Q: What does DFT-LDA give for AgBiOSe (P4/nmm) (+3% biaxial strain in the (110) plane)?
A: The theoretical E$_{g}$^dir is 0.310 eV.

Q: What does r²SCAN give for Heusler ScNi$_{2}$In?
A: The formation energy per atom is -0.47 eV atom⁻¹.

Q: What does GGA-PBEsol give for Ag1 N2 Ti3 (P6$_{3}$/mmc, no. 194) (remark: without LO-TO splitting)?
A: The highest phonon wavenumber at q = 0 (without LO–TO splitting) is 594 1/cm.

Task: estimate the GGA-PBEsol result for Br1 I3 N4 Th4 (I4mm, no. 107).
Answer: lowest optical phonon frequency at Γ (imaginary shown as negative) 60.59 1/cm, orientationally averaged electronic relative permittivity ε$_{r}$,∞ 6.045, directionally averaged long-wavelength refractive index 2.459 and signed birefringence (n$_{ε}$ − n$_{ω}$) -0.322

Task: estimate the GLLB-SC result for B2 N1 P1 (P-4m2, no. 115).
Answer: average electron effective mass 0.33 mₑ

Task: estimate the PBEsol+DMFT result for Fe3 Mg1 Sn2 (P6/mmm, no. 191).
Answer: largest paramagnetic-state d-shell local moment at long times 1.607 μB, max. instantaneous d moment 2.181 μB and quasiparticle mass enhancement 4.200

Q: What does rVV10 give for Ge1 Hg1 S1 (P3m1, no. 156) (+1.2% biaxial strain in the (0001) plane)?
A: The average volume per atom is 26.6 Å3/atom.

Q: What does GGA-PBEsol give for Nb2 Ni1 (C2/m, no. 12)?
A: The average volume per atom is 15.1 Å3/atom.

Q: What does HSE give for silver hexathiohypodiphosphate (Imm2, no. 44) (on the lattice of Ag2AsS3) (remark: doubtful: it relaxed to a cell whose proportions differ from the given one's by over 8%)?
A: The electronic density of states near the Fermi level (within about 0.2 eV) is 0.074 states/eV per atom.

Q: What does r²SCAN give for Ba3 Zn2 (P-3m1, no. 164)?
A: The electronic density of states near the Fermi level (within about 0.2 eV) is 1.135 states/eV per atom, the direction-averaged Drude plasma frequency is 3.041 eV, the ab-plane unscreened plasma frequency is 3.071 eV, the bare c-axis plasma frequency ω$_{p}$,c is 2.981 eV, the bulk resistivity × MFP, directional mean is 18.32 10⁻¹⁶ Ω m² and the resistivity–mean free path product in the basal plane is 18.20 10⁻¹⁶ Ω m².

As measured, In2O3 (bixbyite, Ia-3) has a band gap of 2.9 eV (direct).
Task: estimate the DD-r2SCANH result for diindium trioxide (R3m, no. 160).
Answer: theoretical E$_{g}$^dir 3.233 eV

Task: estimate the TASK result for Se1 Sr2 Te1 (R-3m, no. 166).
Answer: theoretical band-gap energy 3.23 eV